Calculated properties

Task: estimate the rev-vdW-DF2 result for TiSi2(111) (Strukturbericht C54, Si termination) with W on one top-plane Si site (c > b > a cell setting) (remark: this method missed its lab check on pure metals; the clean surface is partly reconstructed).
Answer: E_f(W_Si) with respect to solid W and Si 2.56 eV and ΔE_seg (this site minus the equivalent site at 4.4 Å depth) 0.62 eV

Q: What does r²SCAN+rVV10 on rescaled rev-vdW-DF2 geometries give for a substitutional Zn impurity at a lattice site 2.2 Å beneath the (111) surface of Ir (remark: the same calculation in rev-vdW-DF2 missed its lab check on pure metals)?
A: The E_f(Zn_Ir) with respect to solid Zn and Ir is -0.43 eV and the ΔE_seg (this site minus the equivalent site at 4.4 Å depth) is -0.48 eV.

Q: What does RPBE on rescaled rev-vdW-DF2 geometries give for Ta in place of one Si atom 2.7 Å below the Si-terminated hexagonal MoSi2(10-11) surface (remark: the same calculation in rev-vdW-DF2 missed its lab check on pure metals)?
A: The E_f(Ta_Si) with respect to solid Ta and Si is 1.26 eV and the ΔE_seg (this site minus the equivalent site at 4.5 Å depth) is -0.44 eV.

Q: What does rev-vdW-DF2 give for a single Si_Ru defect on a site 2.3 Å under the stepped (10-15) surface of Ru (remark: this method missed its lab check on pure metals)?
A: The E_f(Si_Ru) with respect to solid Si and Ru is -0.86 eV and the ΔE_seg (this site minus the equivalent site at 3.9 Å depth) is -0.48 eV.

Q: What does RPBE on rescaled rev-vdW-DF2 geometries give for a substitutional Ge impurity at a lattice site 2.2 Å beneath the (111) surface of Rh (remark: the same calculation in rev-vdW-DF2 missed its lab check on pure metals)?
A: The E_f(Ge_Rh) with respect to solid Ge and Rh is -0.84 eV and the ΔE_seg (this site minus the equivalent site at 4.3 Å depth) is -0.27 eV.

Task: estimate the RPBE on rescaled rev-vdW-DF2 geometries result for substitutional Ru at a top-layer Al site of the Al-terminated RuAl(100) surface (remark: the same calculation in rev-vdW-DF2 missed its lab check on pure metals; magnetic, but relaxed without spin).
Answer: E_f(Ru_Al) with respect to solid Ru and Al 2.62 eV

Task: estimate the BEEF-vdW on rescaled rev-vdW-DF2 geometries result for Pd-substituted Al3Sc(111) (one Al replaced in the terminating Al/Sc plane) (remark: the same calculation in rev-vdW-DF2 missed its lab check on pure metals).
Answer: E_f(Pd_Al) with respect to solid Pd and Al -0.63 eV and ΔE_seg (this site minus the equivalent site at 4.9 Å depth) 0.21 eV

Task: estimate the BEEF-vdW on rescaled rev-vdW-DF2 geometries result for substitutional Ga at a top-layer Si site of the Si-terminated CoSi2(111) surface (remark: the same calculation in rev-vdW-DF2 missed its lab check on pure metals; the thin clean slab is slightly more stable with its upper planes slid).
Answer: substitutional incorporation energy (Ga source: gaseous GaH3 minus 3/2 H2, Si sink: crystalline Si) -1.18 eV and ΔE_seg (this site minus the equivalent site at 6.1 Å depth) -0.50 eV

Task: estimate the rev-vdW-DF2 result for Ti in place of one Si atom 1.6 Å below the Ni/Si-terminated NiSi(010) surface (axes b < a < c) (remark: this method missed its lab check on pure metals).
Answer: E_f(Ti_Si) with respect to solid Ti and Si 0.35 eV and ΔE_seg (this site minus the equivalent site at 5.0 Å depth) -0.39 eV

Task: estimate the r²SCAN+rVV10 on rescaled rev-vdW-DF2 geometries result for substitutional Ru (Si site, 2.6 Å deep) in Si-terminated RhSi(011) (MnP prototype) (lattice constants ordered b < a < c) (remark: the same calculation in rev-vdW-DF2 missed its lab check on pure metals).
Answer: E_f(Ru_Si) with respect to solid Ru and Si 3.93 eV and ΔE_seg (this site minus the equivalent site at 4.2 Å depth) -0.23 eV

Q: What does BEEF-vdW on rescaled rev-vdW-DF2 geometries give for P in place of one Ni atom 1.4 Å below the Al-terminated NiAl(100) surface (remark: the same calculation in rev-vdW-DF2 missed its lab check on pure metals; the clean slab may be magnetic; metastable, as the impurity lies over 1 eV lower away from the site)?
A: The energy to replace one nickel atom with phosphorus, referred to gaseous PH3 less 3/2 H2 and to ferromagnetic solid nickel is 1.61 eV.

Q: What does r²SCAN+rVV10 on rescaled rev-vdW-DF2 geometries give for a single Zn-for-Ta substitution 0.8 Å under the terminating Si plane of TaSi2(10-12) (Zn does not stay on-site when relaxed) (remark: the same calculation in rev-vdW-DF2 missed its lab check on pure metals)?
A: The E_f(Zn_Ta) with respect to solid Zn and Ta is 1.87 eV and the ΔE_seg (this site minus the equivalent site at 4.2 Å depth) is -2.10 eV.

Task: estimate the RPBE on rescaled rev-vdW-DF2 geometries result for a substitutional Zn impurity at a lattice site 2.5 Å beneath the (111) surface of Mo (remark: the same calculation in rev-vdW-DF2 missed its lab check on pure metals).
Answer: E_f(Zn_Mo) with respect to solid Zn and Mo 0.96 eV and ΔE_seg (this site minus the equivalent site at 5.2 Å depth) 0.00 eV

Q: What does rev-vdW-DF2 give for As in place of one Si atom 0.4 Å below the Si-terminated NbSi2(10-12) surface (remark: this method missed its lab check on pure metals)?
A: The substitutional incorporation energy (As source: gaseous AsH3 minus 3/2 H2, Si sink: crystalline Si) is -1.65 eV and the ΔE_seg (this site minus the equivalent site at 4.1 Å depth) is -1.08 eV.